SrV10O15(001) slab (Cmce, No. 64); r²SCAN+U (remark: with the H2O split); E_ads(H2O) on a metal or metalloid ion -2.28 eV; cation-site adsorption energy of CO relative to that of H2O 0.61 eV
Ca3Tl5 (Cmcm, No. 63); r²SCAN+rVV10; crystal density 8.50 g/cm3; E_hull (compound itself excluded from the hull) -2 meV per atom; energy of cohesion 2.72 eV atom⁻¹; total density of states (TDOS) at EF 0.39 per eV per atom